At the LDA level, the (100) surface plane of Hg2SeTe (Pmn21) (6.7 Å thick film) shows an electron affinity of 4.68 eV.

According to HSE, the (11-20) surface plane of MgZn3Se3Te (P3m1) (4.1 Å thick film) has an electron affinity of 2.88 eV.

According to HSEsol+SOC, the (100) surface of BiSO (I4/mmm) (3.9 Å film) has an electron affinity of 3.54 eV.

According to HSE, the (010) surface plane of cesium palladium sulfide Cs2PdS2 (Immm) (18.4 Å thick film) has an electron affinity of 2.66 eV.